Calculations on the short-circuited Ru/wz-Al0.67Sc0.33N/Ru heterostructure with all layers (0001)-oriented (8 cation planes thick, ordered alloy with zigzag chains of the rarer cation, hcp Ru strained to fit the film, abrupt single-domain model, with 1 N added for each outermost cation at its top interface, polarized toward the top interface, at the interface that the polarization points away from) with r²SCAN+rVV10 (remark: not checked against measurements) yield an area-normalised count of contacts from film nitrogen to electrode ruthenium of 16.9 per nm², a shortest N(film)–Ru(electrode) distance of 2.06 Å, an average N(film)–Ru(electrode) bond length of 2.28 Å, an area-normalised count of contacts from film aluminum to electrode ruthenium of 13.3 per nm², a shortest Al(film)–Ru(electrode) distance of 2.68 Å and an average Al(film)–Ru(electrode) bond length of 2.91 Å.